DFT results

| compound | space group | case | functional | result | experiment |
|---|---|---|---|---|---|
| trigonal Al₄TeSe₂S | P3m1, no. 156 | - | PBE+D3(BJ) | density 3.521 g/cm³; mean distance to the nearest neighbour 2.470 Å; lattice constant a 3.770 Å; lattice constant c 32.61 Å; mean distance from the Al site to its 4 nearest neighbours 2.498 Å | - |
| trigonal Ga₃As₂Sb | P3m1, no. 156 | - | GGA-PBEsol | density 5.402 g/cm³; mean distance to the nearest neighbour 2.480 Å; lattice constant a 4.113 Å; lattice constant c 10.09 Å; mean distance from the Ga site to its 4 nearest neighbours 2.521 Å | - |
| tetragonal ordered CdSe₀.₅Te₀.₅ | P4̄m2, no. 115 | - | GGA-PBEsol | density 5.804 g/cm³; mean distance to the nearest neighbour 2.687 Å; lattice constant a 4.444 Å; lattice constant c 6.250 Å; shortest distance from Cd to another atom 2.657 Å | - |
| CsCl-type TiNi | - | - | GGA-PBEsol | density 6.753 g/cm³; mean distance to the nearest neighbour 2.572 Å; lattice constant a 2.970 Å; mean distance from the Ti site to its 8 nearest neighbours 2.572 Å | density 6.45 g/cm³ (high-temperature phase, Nitinol, near-equiatomic), a = 3.01 Å (B2, approximate value, 50 at.% Ni) |
| rhombohedral MgLa₂CrO₆ | R3̄, no. 148 | - | GGA-PBE | density 6.229 g/cm³; mean distance to the nearest neighbour 2.038 Å; lattice constant a 5.574 Å; lattice constant c 13.38 Å; mean distance from the Cr site to its 6 nearest neighbours 1.924 Å | - |
| monoclinic ZrNb₅C₆ | C2/m, no. 12 | - | r²SCAN | density 7.545 g/cm³; mean distance to the nearest neighbour 2.237 Å; lattice constant a 10.09 Å; lattice constant b 4.520 Å; lattice constant c 6.388 Å; β of the conventional cell 108.4 ° | - |
| La2Au4AgSn | R-3m | - | GGA-PBE | density 11.41 g/cm³; mean distance to the nearest neighbour 3.088 Å; lattice constant a 5.099 Å; lattice constant c 25.06 Å; mean distance from the Sn site to its 14 nearest neighbours 3.347 Å | - |
| Li4SiO4 | Cmcm | - | GGA-PBEsol | density 2.459 g/cm³; mean distance to the nearest neighbour 1.776 Å; lattice constant a 7.557 Å; lattice constant b 7.290 Å; lattice constant c 5.876 Å; mean distance from the Si site to its 4 nearest neighbours 1.654 Å | Li4SiO4 (P21/m): density 2.389 g/cm³ (ceramic, biphasic sample with nominal 80 mol% Li2TiO3, XRD Rietveld refinement) |
| RuCoIrSi6 | Imm2 | - | GGA-PBE | density 6.722 g/cm³; mean distance to the nearest neighbour 2.328 Å; lattice constant a 3.810 Å; lattice constant b 6.113 Å; lattice constant c 11.04 Å; mean distance from the Ir site to its 8 nearest neighbours 2.507 Å | - |
| orthorhombic NbW₃S₈ | Pmm2, no. 25 | - | r2SCAN+rVV10 | density 6.776 g/cm³; mean distance to the nearest neighbour 2.415 Å; lattice constant a 3.216 Å; lattice constant b 12.31 Å; lattice constant c 5.576 Å; mean distance from the S site to its 3 nearest neighbours 2.423 Å | - |
| trigonal In₃GaAl₂As₆ | P3m1, no. 156 | - | GGA-PBEsol | density 4.981 g/cm³; mean distance to the nearest neighbour 2.520 Å; lattice constant a 4.157 Å; lattice constant c 20.44 Å; mean distance from the As site to its 4 nearest neighbours 2.550 Å | - |
| monoclinic Li₂VO₃ | Cc, no. 9 | - | GGA-PBE | density 3.676 g/cm³; mean distance to the nearest neighbour 1.966 Å; lattice constant a 5.196 Å; lattice constant b 8.496 Å; lattice constant c 5.023 Å; β of the conventional cell 113.2 ° | - |
| Ge2Cr2O5 | P-3m1 | - | rev-vdW-DF2 | density 5.235 g/cm³; mean distance to the nearest neighbour 2.056 Å; lattice constant a 2.924 Å; lattice constant c 14.11 Å; mean distance from the Cr site to its 6 nearest neighbours 1.946 Å | - |
| orthorhombic ordered FeS₀.₅Se₀.₅ | C222, no. 21 | - | GGA-PBE | density 4.895 g/cm³; mean distance to the nearest neighbour 2.270 Å; lattice constant a 5.386 Å; lattice constant b 5.455 Å; lattice constant c 5.143 Å; mean distance from the Fe site to its 4 nearest neighbours 2.311 Å | - |
| orthorhombic KScNb₂O₆ | Amm2, no. 38 | - | r²SCAN | density 4.691 g/cm³; mean distance to the nearest neighbour 2.076 Å; lattice constant a 7.953 Å; lattice constant b 5.545 Å; lattice constant c 5.873 Å; mean distance from the Nb site to its 6 nearest neighbours 2.016 Å | - |
| orthorhombic HfGe₂SiO₈ | Pmm2, no. 25 | - | PBE+D3(BJ) | density 6.081 g/cm³; mean distance to the nearest neighbour 1.845 Å; lattice constant a 2.962 Å; lattice constant b 3.610 Å; lattice constant c 12.26 Å; mean distance from the Si site to its 4 nearest neighbours 1.799 Å | - |
| tetragonal Al₄N₂PAs | I4̄2m, no. 121 | - | r²SCAN | density 3.309 g/cm³; mean distance to the nearest neighbour 2.075 Å; lattice constant a 4.964 Å; lattice constant c 9.852 Å; mean distance from the Al site to its 4 nearest neighbours 2.157 Å | - |
| monoclinic Si₂Ge₂C | Cm, no. 8 | - | GGA-PBE | density 4.143 g/cm³; mean distance to the nearest neighbour 2.146 Å; lattice constant a 11.95 Å; lattice constant b 3.629 Å; lattice constant c 9.003 Å; β of the conventional cell 118.7 ° | - |
| tetragonal MoCo | P4/mmm, no. 123 | - | GGA-PBEsol | density 10.29 g/cm³; mean distance to the nearest neighbour 2.600 Å; lattice constant a 2.615 Å; lattice constant c 3.656 Å; mean distance from the Co site to its 12 nearest neighbours 2.605 Å | - |
| Cd3PbS3Se | P3m1 | - | GGA-PBEsol | density 5.406 g/cm³; mean distance to the nearest neighbour 2.573 Å; lattice constant a 4.204 Å; lattice constant c 14.45 Å; mean distance from the Pb site to its 4 nearest neighbours 2.843 Å | - |
| rock-salt NaBr | - | - | r²SCAN | density 3.265 g/cm³; mean distance to the nearest neighbour 2.969 Å; lattice constant a 5.937 Å; mean distance from the Br site to its 6 nearest neighbours 2.969 Å | density 3.203 g/cm³ (cubic, 298 K), a = 5.94 Å (NaCl structure, x-ray diffraction) |
| cubic KEuHfWO₆ | F4̄3m, no. 216 | - | GGA-PBEsol | density 8.356 g/cm³; mean distance to the nearest neighbour 2.137 Å; lattice constant a 8.022 Å; mean distance from the K site to its 12 nearest neighbours 2.837 Å | - |
| trigonal RuPtNiSi₆ | P3m1, no. 156 | - | GGA-PBE | density 6.443 g/cm³; mean distance to the nearest neighbour 2.401 Å; lattice constant a 3.966 Å; lattice constant c 9.903 Å; mean distance from the Pt site to its 8 nearest neighbours 2.502 Å | - |
| cubic double perovskite Ba₂BiTaO₆ | - | -1% uniaxial strain along [001] | GGA-PBE | density 7.775 g/cm³; mean distance to the nearest neighbour 2.242 Å; shortest distance from O to its first shell of neighbours 1.989 Å; longest distance from O to its first shell of neighbours 2.006 Å; mean transverse strain 0.212 % | - |